Simulation summary

We ran r2SCAN+rVV10 with HSE06 band edges on Cmcm FeAl6(001) on P63mc CdSe(10-10) (remark: this method failed a lab check: a barrier's change between two metals on one substrate) and found that its electron barrier is -0.30 eV and its hole barrier is 1.76 eV.
We ran r2SCAN+rVV10 on P4/nmm ZrSiS(001) on Pm-3m Sr3BiN(110) (remark: this method failed a lab check: work of separation) and found that its work of separation is 0.74 J/m².
When Ti-terminated Ti2SnC(0001) with a K(110) overlayer is calculated with r2SCAN+rVV10, the work of separation is 1.13 J/m², the work of adhesion (at most twice the metal's surface energy) is 0.26 J/m², the contact angle is 0 degrees and the spacing is 3.33 Å.
When the 4H-SiC/amorphous Y0.6Ti0.4O1.7 interface is calculated with r2SCAN with hybrid band edges (remark: a learned potential made the glass), the hole barrier is 2.446 eV.
We ran r2SCAN+rVV10 on Pm-3n Mo3Ga(110) on Pnma SrY2O4(001) and found that its shortest distance across is 1.97 Å and its interface dipole is 1.93 eV.
We ran r2SCAN meta-GGA on S replacing As at the interface between In0.25Ga0.75As and the GaAs(001) substrate (1.56×10¹⁴ cm⁻²) and found that its segregation energy (from the interior of GaAs) is -0.15 eV, its segregation energy (from the interior of In0.25Ga0.75As) is 0.05 eV and its partition energy (inside In0.25Ga0.75As less inside GaAs) is -0.19 eV.
We ran r2SCAN+rVV10 on V5Si3(100) (I4/mcm) on top of PdSb2(100) (Pa-3) and found that its work of separation is 2.91 J/m², its shortest distance across is 2.54 Å and its contact potential is -0.83 eV.
We ran r2SCAN+rVV10 on R-3m Ba2NF(0001) on Fm-3m CeO2(111) and found that its work of separation is 1.06 J/m², its shortest distance across is 2.38 Å and its interface dipole is -1.47 eV.